DFT results

ThCu₂H₂ (P6/mmm), point defect V_Cu[0], 30-atom cell by LDA → density of states within about 0.4 eV of the Fermi level 0.448 states/eV per atom